We ran HSE06 hybrid DFT on a vacancy of Ge next to a vacancy of Si in zinc-blende SiGe [F-43m] (an ordered alloy, in its lowest form at each charge) (remark: the spin is unsure; it may have changed its form; not checked against measurements) and found that its (-2/-3) charge transition level above the VBM at -1% strain under uniaxial stress along [110], most favorable defect orientation is 0.834 eV. We ran HSE06 hybrid DFT on Mn_Ge in diamond-cubic germanium (lowest-energy configuration for each charge state) (remark: it may have changed its form) and found that its (0/-1) charge transition level above the VBM at -1% strain under uniaxial stress along [110], most favorable defect orientation is 0.057 eV. When Ni_Si in 3C-silicon carbide (lowest-energy configuration for each charge state) is calculated with HSE06 hybrid DFT (remark: it may have changed its form; not checked against measurements), the (+1/0) charge transition level above the VBM at -1% strain under uniaxial stress along [110], most favorable defect orientation is 0.438 eV and the (+1/0) charge transition level above the VBM at +1% strain under uniaxial stress along [110], most favorable defect orientation is 0.489 eV.